Calculated properties

| formula | symmetry | system | functional | surface energy γ [J m-2] |
|---|---|---|---|---|
| indium telluride chloride (InTeCl) | P21/c | (110) surface, top layer Cl, then TeCl | r²SCAN+rVV10 | 0.23 |